Computed values

ordered Sc₀.₄In₀.₂Al₀.₄N (space group R-3m, rhombohedral) was studied in DFT (PBEsol), where its CBM effective mass equals 0.40 mₑ. AgC6 (space group P6/mmm) was studied in DFT (PBEsol), where its cell volume per atom equals 13.5 A^3/atom.